Compound  Case  Theory  Remark  Quadrupole coupling C_Q of ¹⁷O [MHz]
amorphous InGaZnO4 (cooled at 3 K/ps)  O atom (bonded to 1 In, 1 Ga and 1 Zn; 3.89 Å from the defect) at interstitial H (charge +1; as a hydroxyl; nearest metals Zn at 2.4 Å, Zn at 2.5 Å, In at 2.7 Å, Ga at 2.7 Å and Zn at 2.8 Å)  LAK on r²SCAN geometries  such values missed their lab check; a learned potential made the glass; includes a lasting rearrangement of the glass  4.69